According to HSE06, a freestanding sheet of MgSnIBr₅ (remark: doubtful) has an electron affinity of 5.04 eV.
At the PBEsol level, a neutral H interstitial in Se (P3121) (27-atom cell) shows a calculated gap between filled and empty levels of 0.000 eV and a calculated widest gap near the Fermi level of 0.215 eV. Experimentally, undoped Se (hexagonal, P3121) has a band gap of 1.74 eV (300 K, direct).
At the r²SCAN level, TiPt3Si3Ge (Pm) shows a density of states within about 0.4 eV of the Fermi level of 0.442 states/eV per atom.
According to PBEsol, PtPd₅Si₃ (Amm2, #38) has an elastic Debye temperature of 332.9 K.
According to HSE06, the Al₆As₂PSb₃ (010) surface (Cm, #8) (18.7 Å thick layer) has an ionization energy of 5.23 eV.
According to LDA, ScAlN₂ (P4/mmm, #123) has a volume of 9.7 Å³/atom.
According to r²SCAN, HgZnTe₂ (P6₃mc, #186) has a calculated widest gap near the Fermi level of 0.389 eV and a calculated gap between filled and empty levels of 0.389 eV.
According to optB88-vdW, the ReTe₂ (001) surface (Pa3̄, #205) (13.1 Å thick layer) has a work function of 4.69 eV.